Computed values

| Crystal | Symmetry | System | Theory | Remark | Result |
|---|---|---|---|---|---|
| gas-phase reaction La(OAc)3 → La(OAc)2 + OAc | - | - | a collision-limit estimate on CCSD(T)//PBE0-D3(BJ) | not checked against measurements; the program warned about an electronic state | log10 of an upper bound on the high-pressure rate constant in s⁻¹ at 200 °C -45.1; log10 of an upper bound on the high-pressure rate constant in s⁻¹ at 300 °C -33.8; log10 of an upper bound on the high-pressure rate constant in s⁻¹ at 400 °C -25.8 |
| clean Si(001)-2×1, with one As atom just under the site | - | reaction SiH2Cl2(g) → SiHCl2* + H* (dissociative adsorption) at the two atoms of one dimer (bare Si and bare Si), 2.36 nm² cell | RPBE//r2SCAN+rVV10 | not checked against measurements | binding energy before reaction (negative if bound) 0.31 eV |
| reaction Co(acac)3* → Co(acac)2* + acac* on Co/Si-terminated CoSi(100) precovered with 14.1 Si per nm² | - | 1.56 nm² cell, acac: acetylacetonate | harmonic transition-state theory on optB88-vdW//rev-vdW-DF2 | the same calculation in rev-vdW-DF2 missed its lab check on clean surfaces' barriers; may be too fast, as any rise to the separated fragments isn't counted | log₁₀ of the surface reaction probability per collision from the gas phase at 300 °C 0.0 |
| Al3Ti (titanium trialuminide) | I4/mmm | N_i-V_Ti complex, TiAl3 prototype, Pearson symbol tI8 | DFT-PBEsol | not checked against measurements | relative formation energy of N (most stable site = 0) under extreme Al-rich conditions, at which a native defect forms at no energy cost 0.57 eV; relative formation energy of N (most stable site = 0) under extreme Ti-rich conditions, at which a native defect forms at no energy cost 2.44 eV; relative formation energy of N (most stable site = 0) at chemical potentials midway between the two limits 1.50 eV |
| initially bare Si(100), with buckled dimers (p(2×2)), after adding 13.5 F per nm² | - | one impact of a neutral 35 eV Ar atom, incident along the normal, on a line that passes 0.72 Å from F 1.0 Å above the top and 1.81 Å from Si 0.2 Å below the top, slab at 0 K | r2SCAN molecular dynamics | not checked against measurements; one trajectory, not a mean | rotational and vibrational kinetic energy of the SiF2 ejected from the front (as it comes clear) 0.41 eV |
| antipolar orthorhombic (Pbca) HfO2 with Sr on 3.12% of the cation sites and Nb on 6.25% of the cation sites | - | stress-free, one quasi-random Hf29Nb2SrO64 cell | HSE06 on r2SCAN+rVV10 geometries | not checked against measurements | energy relative to the polar o-phase (Pca2_1) -13.5 meV per formula unit |
| polar orthorhombic (Pca21) ZrO2 with Y on 6.25% of the cation sites and Nb on 6.25% of the cation sites | - | clamped to the polar phase's (001) plane at +2% biaxial strain, in its own lowest orientation, one quasi-random Zr28Y2Nb2O64 cell | r2SCAN+rVV10 | - | effective coordination number (ECN) of O 3.3; average length of bonds to O 2.146 Å |
| 2H-molybdenum(IV) selenide | - | Au_i center | r2SCAN+rVV10 | the spin is unsure; a lower state may be missing | number of unpaired electrons per defect of charge +1 0.0; number of unpaired electrons per defect of charge 0 1; μ_Au in the PAW sphere at defect charge state q = 0 0.10 μ_B |